First-principles data

When Ba<sub>3</sub>Ti<sub>2</sub>GeO<sub>9</sub> (P-3m1) is calculated with r²SCAN, the net magnetic moment is 0.00 μB per atom.
When GeWO<sub>4</sub> (Cc) (start: r²SCAN) is calculated with derived from G0W0 from r2SCAN, the calculated mismatch between the G0W0 gap and 1.7 eV is 0.61 eV.
When Ho<sub>3</sub>BiO<sub>3</sub> (C2/m) (temperature: 300) is calculated with Boltzmann equation in r2SCAN, the mean lattice thermal conductivity in r2SCAN at 300 K is 1.99 W/(m K), the lattice thermal conductivity in its worst direction at 300 K by the Boltzmann equation in r2SCAN is 1.51 W/(m K), the ratio of the best direction's lattice thermal conductivity to the worst's at 300 K by the Boltzmann equation in r2SCAN is 1.76, the mean width of the phonons, as a share of their frequency, in r2SCAN at 300 K is 4.3 % and the share of the lattice thermal conductivity that is tunnelling between modes at 300 K by the Boltzmann equation in r2SCAN is 12 %.
When Ga2SbP (I-42d) is calculated with HSE06, the net magnetic moment is 0.00 μB per atom.
When AcOI (P4/nmm) is calculated with r2SCAN+D4 (remark: without LO-TO splitting), the highest zone-center phonon frequency is 436 cm⁻¹.
When SbOF<sub>3</sub> (P4<sub>2</sub>/mnm) is calculated with the Bethe-Salpeter equation (on r2SCAN's bands), the total oscillator strength of the first bright exciton is 0.21 per nm³, the height of the lowest singlet exciton above the lowest triplet is 339.3 meV, the best-polarised oscillator strength of the first bright exciton is 0.3 per nm³, the binding energy of the lowest singlet exciton by the Bethe-Salpeter equation is 1.476 eV and the height of the first bright exciton above the lowest singlet is 0.000 meV.
We ran HSE06 on ordered GeAs<sub>0.75</sub>P<sub>1.25</sub> (Cm) and found that its calculated least direct gap is 2.09 eV.
We ran r2SCAN+rVV10 on PbInI5 (P4/n) and found that its density-of-states mass of the electrons is 1.58 mₑ, its electron mass in the lightest direction is 0.79 mₑ, its electron mass in the heaviest direction is 1.22 mₑ, its electrons' distance to the next band at their edge is 0.58 eV, its density-of-states mass of the holes is 3.14 mₑ and its hole mass in the lightest direction is 0.15 mₑ.